At the DFT-HSE06 level, I1 La1 O2 Pb1 [Cmcm] shows a net moment of 0.00 μB/atom. According to r2SCAN+rVV10, Ca3 Li4 Si4 [Immm] has a volume of 20.0 Å³/atom. At the DFT-PBEsol level, Mg1 Pd5 Se1 [P4/mmm] shows a phonon-limited resistivity at 300 K along the best direction of 17.06 μΩ cm, a ratio of the highest to the lowest resistivity by direction of 1.73, a phonon-limited resistivity at 77 K by Ziman's formula of 4.29 μΩ cm, a rise of the phonon-limited resistivity with temperature at 300 K of 0.353 % per K, a Drude lifetime of the electrons at 300 K of 21.4 fs and a plasma energy in PBEsol of 3.11 eV. At the DFT-r2SCAN level, C1 Th1 Zn1 [Cmcm] shows a density of 9.69 g/cm³, an energy above competing phases of 68 meV/atom and a cohesive energy of 5.32 eV/atom. At the r2SCAN, for one domain at 0 K level, Ga3 Nb1 O14 Ra3 Si2 [P321] shows a size of the longitudinal piezoelectric coefficient d along c of 0.0 pC/N. At the r2SCAN+rVV10 level, Br1 Si1 Y1 [P-3m1] shows an energy of formation of -1.38 eV/atom. At the r2SCAN+rVV10 level, Cd2 Hg2 Sr1 [I4/mmm] shows a density of 9.15 g/cm³, an energy above competing phases of 3 meV/atom, a cohesive energy of 1.59 eV/atom and a states at Fermi level of 0.45 per eV per atom. At the DFT-r2SCAN level, ordered Ba0.5Sr0.5 [Cmmm] shows a computed band gap of 0.00 eV.